DFT results

With r2SCAN, we obtain for a slab model of the (10-10) surface of Ir5Cr (thickness ≈ 12 Å, indexed as {11-20} in the underlying hexagonal cell, Rh substituted for the outermost Ir) (remark: doubtful: a missing or small moment may come from starting with too little spin, or none) a density of states N(E) averaged over approximately EF ± 0.2 eV of 1.086 states/eV per atom.
Calculations on CaZnGe (P-6m2) with LDA yield a density of states N(E) averaged over approximately EF ± 0.2 eV of 0.262 states/eV per atom.
Calculations on Sn2Al2Ba(100) surface (P4/nmm) (7.6 Å slab) with PBEsol (remark: doubtful) yield a density of states N(E) averaged over approximately EF ± 0.2 eV of 0.355 states/eV per atom.
Calculations on a (100) film of Rh3Pt7 (about 14 Å thick ({110} on the underlying cubic axes)) with r2SCAN yield a density of states N(E) averaged over approximately EF ± 0.2 eV of 1.762 states/eV per atom.
Calculations on WRuO5(100) surface (Pmma) (9.6 Å slab) with HSE03 yield a density of states N(E) averaged over approximately EF ± 0.2 eV of 0.228 states/eV per atom.
With PBEsol, we obtain for chromium(311) surface (Im-3m) (4.7 Å slab) (remark: doubtful) a density of states N(E) averaged over approximately EF ± 0.2 eV of 1.163 states/eV per atom, a DOS spin polarization near EF of -1.43 % and a largest local spin magnetic moment μ_spin of 1.962 μ_B.
Calculations on AlPt2MgBa(100) surface (I-4m2) (8.6 Å slab) with r2SCAN+SOC (remark: doubtful) yield a density of states N(E) averaged over approximately EF ± 0.2 eV of 0.440 states/eV per atom.
With TM, we obtain for the (11-20) surface of CaZn (R-3m) (10.9 Å film) a density of states N(E) averaged over approximately EF ± 0.2 eV of 0.971 states/eV per atom.
With r2SCAN, we obtain for MoTa3(100) surface (Pmma) (4.6 Å slab) a density of states N(E) averaged over approximately EF ± 0.2 eV of 1.205 states/eV per atom.
With PBEsol, we obtain for AlAu2Pd2(001) surface (I4/mmm) (9.0 Å slab) a density of states N(E) averaged over approximately EF ± 0.2 eV of 0.292 states/eV per atom.
With BEEF-vdW, we obtain for Ni2Co(001) surface (I41/amd) (15.5 Å slab) a density of states N(E) averaged over approximately EF ± 0.2 eV of 1.354 states/eV per atom, a DOS spin polarization near EF of -75.35 % and a largest local spin magnetic moment μ_spin of 1.977 μ_B.
With LDA, we obtain for a nanosheet of GeTiSe3 (R-3) (layer count 1) a density of states N(E) averaged over approximately EF ± 0.2 eV of 0.644 states/eV per atom, a DOS spin polarization near EF of 13.04 % and a largest local spin magnetic moment μ_spin of 0.090 μ_B.